## NHS₂O₄F₂ (space group P2₁, #4)
r2SCAN+rVV10 shifted to the HSE06 gap results
threshold energy for direct absorption of 1 per micrometer: 8.90 eV
calculated E_onset − Eg: 0.71 eV
threshold energy for direct absorption of 10 per micrometer: 9.14 eV
direct-transition absorption coefficient α(589 nm): 0.00 per μm
maximum theoretical PV efficiency for a 0.5-micrometer-thick absorber (direct absorption only): 0.0 %

## TbHP₄O₁₂ (space group P2₁/c, #14)
r2SCAN shifted to the HSE06 gap results
remark: 4f levels left out
threshold energy for direct absorption of 1 per micrometer: 8.41 eV
calculated E_onset − Eg: 0.70 eV
threshold energy for direct absorption of 10 per micrometer: 8.94 eV
direct-transition absorption coefficient α(589 nm): 0.00 per μm
maximum theoretical PV efficiency for a 0.5-micrometer-thick absorber (direct absorption only): 0.0 %